First-principles data

EAM (force field) predicts that CoCu2 (space group P-3m1) has a shear modulus (Hill average) of 55.89 GPa, a Young's modulus (Hill average) of 147.1 GPa, an elastic constant C11 of 236.0 GPa, an elastic constant C12 of 97.45 GPa, an elastic constant C13 of 72.26 GPa and an elastic constant C33 of 244.9 GPa.